Computed values

a-InGaO (In:Ga = 1:2), O atom (of a hydroxyl; neighbours In at 2.17 Å (which has 5 O), In at 2.19 Å (6 O); H at 0.979 Å; 0.98 Å from the defect) at an O vacancy holding two H (charge +2; as one H on metal and a hydroxyl; the missing O was bonded to 2 Ga; nearest metals Ga at 1.8 Å, Ga at 2.0 Å, Ga at 2.7 Å, In at 3.3 Å and In at 3.5 Å) by LAK ΔSCF on r2SCAN geometries (remark: a learned potential made the glass; without the cell's charged background, about 0.2 eV higher per unit of positive charge) -> O 1s binding energy relative to the average for oxygen in the defect-free film 1.10 eV
cubic TiC (space group Fm-3m, #225), In diffusing by the vacancy mechanism, occupying the C lattice site, associated with a missing C atom by optB86b-vdW on r2SCAN geometries (remark: not checked against measurements; activation energies built on it missed their lab check) -> migration barrier in all three dimensions 3.10 eV, energy of the highest solute–vacancy exchange transition state above the lowest-energy solute–vacancy pair 1.86 eV
Cu (space group Fm-3m), Co-H pair (Co on Cu's site and interstitial H), 108-site supercell, 3.15 Å apart, sharing 3 host neighbours, H beside 6 Cu by DFT-r2SCAN -> shortest H-Cu interatomic distance 1.81 angstrom
reaction Mo(C6H6)2* → Mo(cyclo[CCHCHCHCHCH])(C6H6)* + H* on Si-terminated tetragonal MoSi2(112) precovered with 1.2 C6H6 per nm², slab area 1.65 × 10⁻¹⁴ cm² per cell by optB88-vdW//rev-vdW-DF2 (remark: the same calculation in rev-vdW-DF2 missed its lab check on clean surfaces' barriers) -> energy of the activated complex relative to the reactant in the gas phase -0.01 eV
amorphous indium gallium zinc oxide with an atomic ratio of In:Ga:Zn = 1:2:1, Ga atom (bonded to 4 O; 3.59 Å from the defect) at an O vacancy holding one H (charge +1; as H on metal; the missing O was bonded to 1 In, 1 Ga and 1 Zn; nearest metals Zn at 2.0 Å, Ga at 2.0 Å, In at 2.9 Å, Ga at 3.1 Å and Ga at 3.2 Å) by DFT-r2SCAN (remark: not checked against measurements; a learned potential made the glass; without the cell's charged background, about 0.2 eV higher per unit of positive charge; with the core hole its sign may differ) -> Ga 1s BE shift (initial state only) vs. mean Ga BE of the defect-free film 0.02 eV, initial-state Ga 1s core-level shift (CLS) from the same atom's binding energy in the pristine structure 0.09 eV
Sn-O bond breaking by F⁻(aq) in SnO2 modeled as a Sn(OH)3-OSn(OH)3 cluster, 4 extra explicit H2O, [etchant] = 1 M, incoming ligand coordinates to the metal first by ωB97M-V/C-PCM//B3LYP-D4 (remark: this method missed its lab check; the metal has fewer neighbors than in many solids, so may react far more easily than its film; the metal may hold too few waters; ωB97M-V's barriers on metals are below measured ones; forms with a further bridge, which can be much lower, were left out) -> Gibbs energy of activation at 25 °C taken as the largest increase from the reactants or any preceding minimum 45.7 kJ mol⁻¹, log10 of the Eyring rate constant per bond (s⁻¹) at 25 °C and 1 M etchant 4.8
aqueous-phase oxidation of the Si-Si bond of SiH3-SiH3 (Si cluster model) by H2O2, stepwise oxidation mechanism, 2 additional explicit waters, etchant concentration 1 mol/L by LC-ωPBE-D3(BJ)/SMD//B3LYP-D4 (remark: this method missed its lab check) -> G(reactant complex) − G(separated reactants) at 25 °C 28.9 kJ mol⁻¹, ΔG‡(TS1) vs. separated reactants (Si–O formation, 25 °C) 123.2 kJ mol⁻¹, Gibbs free energy of the intermediate (bond intact) relative to the separated reactants at 25 °C 117.5 kJ mol⁻¹, relative Gibbs energy of TS2 at 25 °C (forming Si–O, breaking Si–Si and O–O, separated reactants = 0) 132.2 kJ mol⁻¹, G_rel of the product complex (25 °C, reference: infinitely separated reactants) -468.8 kJ mol⁻¹
antipolar orthorhombic Pbca HfO2 with cation fractions of 6.25% aluminum and 6.25% phosphorus, fully relaxed Hf28Al2P2O64 supercell, one special quasi-random structure by DFT-PBEsol (remark: not checked against measurements) -> calculated electronic band gap (counting any defect levels) 3.8 eV
Mn_Si substitutional defect at the coincidence interface formed by the Si-terminated (111) surfaces of CoSi2 and zinc-blende SiC, one impurity atom per 1.10 nm², near-coincidence match of 9:13 surface cells, in-plane rotation 13.9°, misfit accommodated by straining SiC 1.5% and 1.5% by DFT-r2SCAN (remark: this method missed its lab check; an idealized interface, with no sites tried inside the SiC) -> change in Griffith work of interfacial separation per solute atom (Rice-Wang, negative if embrittling), solute on the CoSi2 fracture surface -0.26 eV, areal change in work of separation caused by the solute (negative if embrittling), solute on the CoSi2 fracture surface -0.04 J m-2
H-decorated O vacancy near the interface of amorphous HfO2 on amorphous SiO2 (interface model 2), d_int = 0.3 Å (in a-HfO2, from interface #1) by DFT-HSE06 (remark: one site in one model) -> M_tot (spin) for charge state -1 0.00 Bohr magnetons, closest-neighbor bond length of the H atom, to Hf, charge state -1 2.083 angstrom, IAO charge of the H atom, charge state -1 -0.31 e
rutile SnO2 (space group P42/mnm, #136), substitutional Zn on the Sn site next to substitutional Zn on the Sn site, charge -3, spin 1/2, about Cs symmetry, nucleus: Sn with 6 O at 2.02 to 2.09 Å, 4.84 Å from the atom with the most spin, mean of 2 alike by DFT-HSE06 (remark: the isotropic part lacks core polarization) -> principal ¹¹⁹Sn hyperfine coupling constant of smallest magnitude 5.82 MHz, principal ¹¹⁹Sn hyperfine coupling constant of intermediate magnitude 8.04 MHz, principal ¹¹⁹Sn hyperfine coupling constant of largest magnitude 8.10 MHz
cubic Y2O3, substitutional Ca on the Y site next to substitutional Hf on the Y site, charge +1, spin 1/2, on the Y site with 6 O at a mean 2.28 Å and the Y site with 6 O at a mean 2.28 Å, about C1 symmetry, nucleus: O with 4 Y at 2.25 to 2.33 Å, 2.85 Å from the atom with the most spin by DFT-HSE06 -> ¹⁷O A-tensor eigenvalue of smallest magnitude 3.11 MHz, oxygen-17 hyperfine interaction tensor eigenvalue with the middle absolute value 3.19 MHz, ¹⁷O HFC principal value Aii (greatest in magnitude) -27.2 MHz, core spin-polarisation contribution to A_iso(¹⁷O) 8.60 MHz
O adsorbed at 7.2 per nm² on H-terminated Ge(111) (one H on each top Ge), reaction 1/2 O2(g) → O(surface), periodic surface cell, 1.25 nm² in area by rev-vdW-DF2//r2SCAN+rVV10 (remark: r2SCAN+rVV10 missed its lab check on metals) -> cumulative average reaction energy up to this coverage, starting from zero -2.54 eV, mean energy of reaction for raising the coverage from 2.4 per nm² to this value -2.54 eV
Si0.5Ge0.5(100)-2×1 with one H saturating the dangling bond of each dimer atom, etch step (*Ge)2(*GeH)SiF + HF(g) + H2O(g) → (*Ge)(*GeH)SiF2 + *GeH + H2O(g) (HF breaking the Si-Ge back bond, with H2O as the proton's relay), Si site with initial bond lengths Si-F 1.61 Å and Si-Ge 2.38, 2.39, 2.45 Å, breaking the 2.39 Å bond, 1.22 nm² cell by HSE06-D3(BJ)//r2SCAN+rVV10 with a ωB97M-V cluster correction (remark: not checked against measurements; one random arrangement of the alloy) -> ΔE_ads of the co-adsorbed reactant pair (negative if favorable) -0.81 eV, net energy change from isolated reactants to isolated products -0.80 eV, energy of the adsorbed products relative to the separated reactants -1.13 eV, E_des of the gaseous product 0.33 eV
gas-phase dissociative electron attachment e⁻ + Hf(OMe)3(OSiMe3) → Hf(OMe)3 + OSiMe3⁻ by ωB97M-V//ωB97X-D3(BJ) (remark: not checked against measurements) -> 0 K thermochemical threshold energy 3.10 eV
amorphous InGaZnO4 (cooled at 270 K/ps), O atom (of a hydroxyl; neighbours Zn at 2.04 Å (which has 6 O), Zn at 2.06 Å (4 O), In at 2.24 Å (6 O); H at 0.975 Å; 0.98 Å from the defect) at interstitial H (charge +1; as a hydroxyl; nearest metals Zn at 2.4 Å, Zn at 2.5 Å, Ga at 2.6 Å, In at 2.8 Å and Zn at 2.8 Å), 1 eV broadening, energy scale calibrated to ZnO's measured peak by LAK with a full core hole on r2SCAN geometries (remark: such values missed their lab check; a learned potential made the glass; includes a lasting rearrangement of the glass) -> onset energy of the oxygen K-edge NEXAFS spectrum at the 0.25 Mb level 534.01 eV, normalized first moment of the O K-edge XAS spectrum over 528–548 eV 539.28 eV, photon energy of the 1st of 2 absorption maxima at the oxygen K edge 536.2 eV, position of the 2nd of 2 oxygen K-edge absorption peaks 538.1 eV